DFT results

DFT-r2SCAN predicts that Ba2AgZn [P4/mmm] has a formation energy from the elements of -0.19 eV/atom.